Calculations on an O atom (bonded to 1 Si at 1.60 Å and 2 Zr at 2.09 to 2.25 Å; 0.2 Å into the amorphous ZrO2 from the SiO2/ZrO2 interface nearest the channel's lower face) in a stack of ZrO2/SiO2 on Si(001) with HSE06 ΔSCF (remark: atoms' shifts narrowly missed their lab check; one small model of the interface; includes this model's interface dipole) yield a shift in oxygen 1s binding energy from the average for atoms inside the amorphous SiO₂ layer atop the channel of -0.62 eV.
Calculations on an O atom (bonded to 2 In, 1 Ga and 1 Zn; 3.33 Å from the defect) at interstitial H (charge -1; as a hydroxyl; nearest metals Zn at 2.3 Å, Ga at 2.4 Å, Zn at 2.6 Å, Ga at 2.7 Å and Zn at 2.7 Å) in amorphous InGaZnO₄ (a-InGaZnO₄) with DFT-r2SCAN (remark: such values missed their lab check; a learned potential made the glass; the structure isn't a minimum in HSE06; it may ionize in a larger cell; metals trap two of the electrons, and in HSE06 such forms are almost never as stable as charge +1; includes a lasting rearrangement of the glass; the sign means little, as η is near 1) yield a C_Q (e²qQ/h) of ¹⁷O of -2.58 MHz and an asymmetry parameter η of the electric field gradient tensor of 0.95.
Calculations on an isolated system of one neutral aluminum atom and one neutral silver atom (unrestricted formalism, lowest electronic state obtained) with scalar-relativistic PBE0 (remark: unlike r2SCAN's) yield a twice the total spin projection (2S_z) at 1.4 Å of 0.00.
Calculations on C on Si's site next to O on N's site in beta-Si3N4 (space group P63/m) (charge 0, spin 1/2, on the N site with 3 Si at a mean 1.73 Å, about Cs symmetry, nucleus: Si with 4 N at 1.72 to 1.77 Å, 2.79 Å from the atom with the most spin, mean of 2 alike) with DFT-HSE06 (remark: the isotropic part lacks core polarization) yield a ²⁹Si Fermi contact term of -3.79 MHz and a ²⁹Si anisotropic HFCC A_aniso (A∥ = A_iso + 2A_aniso) of -1.25 MHz.
Calculations on the etch step (*O)3SiF + H2O(g) + H2O(g) → (*O)2SiF(OH) + *OH + H2O(g) (H2O breaking the Si-O back bond, with a second H2O as the proton's relay) on (101) surface of α-cristobalite SiO₂ with a single-silanol density of 4.9 nm⁻² (periodic slab with a lateral area of 1.63 nm²) with RPBE//r²SCAN+rVV10 (remark: r2SCAN+rVV10 missed its lab check on barriers; a better way to the gas may need less) yield an overall energy barrier (largest increase from any state to a subsequent one, including desorption) of 1.72 eV.
Calculations on MoOCl₄* → MoCl₄* + O* on Mo(321) precovered with 10.8 O/nm² (simulation cell of 1.11 nm² in the surface plane) with harmonic transition-state theory on r²SCAN+rVV10//rev-vdW-DF2 (remark: the same calculation in rev-vdW-DF2 missed its lab check on clean surfaces' barriers; the layer rearranges into a higher form than its reference, and a lower one may exist; it may split as it lands; the barrier may be far too high, as the top wasn't joined to the reactant; no saddle, as the path falls straight to the products; may be too fast, as any rise to the separated fragments isn't counted) yield a log10 kf(200 °C) in s⁻¹ of 6.5, a log10 kf(300 °C) in s⁻¹ of 7.5 and a log10 kf(400 °C) in s⁻¹ of 8.3.
With transition-state theory with Eckart tunneling on ωB97M-V//ωB97X-D3(BJ), we obtain for the gas-phase ligand exchange Ni(CH2CHCH2)Cp + Si2H6 → NiHCp + CH2CHCH2SiH2SiH3 (remark: not checked against measurements; part of the path wasn't followed, so the barrier may be higher; needs a change of spin, so may be far slower) a singlet-channel log₁₀[k∞(100 °C)/(cm³ molecule⁻¹ s⁻¹)] of -27.3, a singlet-channel log₁₀[k∞(200 °C)/(cm³ molecule⁻¹ s⁻¹)] of -24.6, a singlet-channel log₁₀[k∞(300 °C)/(cm³ molecule⁻¹ s⁻¹)] of -22.8 and a singlet-channel log₁₀[k∞(400 °C)/(cm³ molecule⁻¹ s⁻¹)] of -21.5.
Calculations on the gas-phase reaction MoCpMe(CO)3 + H2 → MoCpH(CO)3 + CH4 with ωB97M(2)//PBE0-D3(BJ) (remark: not checked against measurements) yield a ΔrH(298 K) of -91.0 kJ mol⁻¹.
With DFT-PBEsol, we obtain for yttrium-doped tetragonal Hf₀.₂₅Zr₀.₇₅O₂ (space group P42/nmc) with Y on 12.5% of its cation sites and compensating vacancies on 3.12% of its O sites (cell and ions relaxed to zero stress, single Zr₂₁Hf₇Y₄O₆₂ SQS cell) (remark: not checked against measurements; the tetragonal cell is distorted, and is tetragonal only on average) a minimum pseudocubic lattice parameter of 5.110 Å, an intermediate pseudocubic lattice parameter of 5.112 Å and a length of the longest pseudocubic cell edge of 5.134 Å.
Calculations on a surface Ru atom (bonded to 9 Ru, and to C of the adsorbate; 1.2 Å below the adsorbate-free surface's top heavy atom) beside intact adsorbed Pt(MeCp)Me3 on Ru(0001), with a quarter layer of O in hcp hollows (2×2) (coverage 0.99 per nm²) with r²SCAN on r²SCAN+rVV10 geometries (remark: partly dissociated, with a bond stretched by over 18%) yield a ground-state q_Bader(Ru) of 0.11 e and a final-state Bader charge of Ru, including the core-hole charge of -0.21 e.
With HSE06-D3(BJ)//r²SCAN+rVV10, we obtain for WCl5 adsorbed on a full inhibitor layer of acetic acid (bound by AcOH + OH* → C2H3O2* + H2O; 5.4 per nm²) on amorphous Al2O3 with 7.2 OH per nm² (1.11 nm² cell) (remark: not checked against measurements; one patch of a glass that a learned potential made; the reference layer relaxed to a lower form; the slab has a lower form) an adsorption energy of the intact molecule, negative when bound of -1.43 eV.
With LAK on r²SCAN geometries, we obtain for an O atom (bonded to 2 In and 2 Zn; 3.20 Å from the defect) at an O vacancy (charge +2; the missing O was bonded to 3 In and 1 Zn; nearest metals In at 2.4 Å, In at 2.5 Å, Zn at 2.7 Å, In at 2.9 Å and Zn at 3.1 Å) in amorphous In-Ga-Zn oxide (In:Ga:Zn = 5:1:6) (remark: such values missed their lab check; a learned potential made the glass) a C_Q (e²qQ/h) of ¹⁷O of -2.27 MHz.
Calculations on an isolated system of one neutral nitrogen atom and one neutral magnesium atom (lowest-energy state found, zero impact parameter, as a function of c.m. collision energy) with scalar-relativistic LDA (remark: not checked against measurements) yield a distance of closest approach r0 at E = 1000 eV of 0.2877 Å and a distance of closest approach r0 at E = 3000 eV of 0.1599 Å.
Calculations on H2O adsorbed on a full inhibitor layer of pyridine (bound by pyridine → C5H4N* + ½ H2; 4.7 per nm²) on bare Cu(111) (1.48 nm² cell) with r²SCAN+rVV10 yield an adsorption-induced change in cell dipole moment, positive with the positive end outward of -0.24 e Å, a work function change upon adsorption of 0.30 eV, a ZPE correction to the adsorption energy of 0.06 eV and a ΔS_ads^harm at 250 °C, 1 bar of -121 J/(mol K).
With RPBE//rev-vdW-DF2, we obtain for the reaction NiCl2* + SiH3* → NiCl* + SiH3Cl* on Si-terminated NiSi2(111) (remark: this method puts whole depositions too far uphill) an energy of reaction with all species adsorbed separately of -0.21 eV.
With r²SCAN+rVV10, we obtain for rock salt Al0.83Sc0.17N with La on 8.33% of the cation sites (stress-free, one quasi-random Al36Sc8La4N48 cell) a volume/cation of 19.72 Å^3.
With LDA on rescaled PBEsol geometries, we obtain for the (3 -1 1) surface of NiAl (space group Pm-3m) (unreconstructed, vicinal to Al-ended (100), lowest-energy edge termination in PBEsol at midway chemical potentials, whose least coordinated atom is Al with 7 neighbours, with 1 fewer Al atom per period than the crystal and its terraces would have) (remark: not checked against measurements) a vacuum work function of 4.46 eV.
Calculations on an isolated system of one neutral beryllium atom and one neutral rhenium atom (lowest-energy state found, zero impact parameter, as a function of c.m. collision energy) with scalar-relativistic Hartree-Fock (remark: not checked against measurements) yield a distance of closest approach r0 at E = 300 eV of 0.583 Å, a distance of closest approach r0 at E = 1000 eV of 0.3886 Å and a distance of closest approach r0 at E = 3000 eV of 0.2482 Å.
With DFT-PBEsol, we obtain for hexagonal VSi₂ (remark: not checked against measurements) a ballistic-limit conductance per cross-sectional area, current crossing the (0001) plane of 0.450 ×10¹⁵ S/m², a ballistic-limit conductance per cross-sectional area, current crossing the (101̄0) plane of 0.435 ×10¹⁵ S/m², a ballistic-limit conductance per cross-sectional area, current crossing the (112̄0) plane of 0.440 ×10¹⁵ S/m², a ballistic-limit conductance per cross-sectional area, current crossing the (101̄1) plane of 0.472 ×10¹⁵ S/m² and a ⟨G/A⟩ in the ballistic limit, averaged over all plane normals of 0.464 ×10¹⁵ S/m².
Calculations on the reaction BH3(g) → BH2* + H* (dissociative adsorption) at the two atoms of one dimer (bare Si and bare Si) on clean Si(001)-(2×1) with one C atom in the nearest equivalent top-layer site not bonded to the reaction site (2.36 nm² slab cell) with r²SCAN+rVV10 yield a TS distance between the B and Si atoms that become bonded of 1.97 Å, a TS distance between the H and Si atoms that become bonded of 1.53 Å, a R(B-H) in the transition-state geometry, bond broken of 1.91 Å and a νi(TS), lower bound of 290 cm⁻¹.
With optB88-vdW//rev-vdW-DF2, we obtain for the elementary step CH₂CNC* + * → CH₂C* + CN* on Ni(111) (remark: not checked against measurements) an energy of reaction with all species adsorbed separately of -0.61 eV.
Calculations on a Zn interstitial in diamond cubic Si (lowest-energy configuration for each charge state) with DFT-r2SCAN yield an Ω_rel at q = 0 of 9.3 Å^3, a slope of the defect formation energy versus biaxial strain in the (001) plane (tensile positive) for charge state 0 of -71 meV/% and a strain derivative of the defect formation energy under uniaxial tension along [110], charge state 0 of -33 meV/%.
Calculations on an isolated system of one neutral vanadium atom and one neutral gold atom (lowest electronic state found, relative to the separated-atom limit) with scalar-relativistic ωB97M-V (remark: not checked against measurements) yield a pair potential V(r) at r = 2.2 Å of -1.670 eV.
With HISS, we obtain for an O vacancy in amorphous In-Ga-Zn oxide (In:Ga:Zn = 4:2:3) (Fermi level at the conduction band minimum, against ½O2) (remark: a learned potential made the glass; not checked against measurements) a standard deviation among samples of the sum E_f(most stable site) + long-range Em, charge +2 of 0.21 eV.